Computed values

* a single Si adatom on Co(0001): RPBE dTS(ad–Co), shortest, lowest-barrier hop 2.21 Å, saddle-point height over the outermost atom of the clean surface, lowest-energy hopping path 1.74 Å, net Bader charge at the saddle point of the lowest-energy hopping path 0.27 e, absolute value of the Hirshfeld-projected spin moment on the adatom, easiest-hop TS 0.13 μB